Calculated properties

We ran HSE06 on InBSb2 (space group P-4m2) (-2% uniaxial strain along [100]) and found that its volume per atom is 25.2 Å³ per atom.

We ran HSE06 on thortveitite-type In2Ge2O7 (space group C2/m, no. 12) (+1.5% biaxial strain in (001), no Poisson relaxation) and found that its calculated minimum direct band gap is 3.618 eV. In experiments on unstrained In2Ge2O7 (C2/m), the band gap is 4.43 eV.

We ran PET-MAD-S 1.6 (machine-learned potential) on ordered Ga1.5Al1.5BAs4 (space group R3m, no. 160) and found that its heat of formation is -0.28 eV/atom.

We ran r2SCAN on K3AuSeS (space group R3c, no. 161) and found that its maximum zone-centre phonon frequency ω_max of the modelled cell is 338.1 cm⁻¹ and its formation energy referenced to the R-3c phases of K3AuSe2 and K3AuS2 is 1.818 meV atom⁻¹.